Computed values

fcc cobalt
functional: DFT-PBE
net spin moment: 1.66 μ_B/atom
experiment: saturation moment per atom 1.7 μB (fcc, bulk phase value)

ScBiFe2O6 (R3), -3% biaxial strain in the (0001) plane
functional: MACE-MPA-0 (machine-learned potential)
E_strained − E_unstrained: 19.24 meV per atom
mean in-plane stress σ∥ (positive = tensile): -8.256 GPa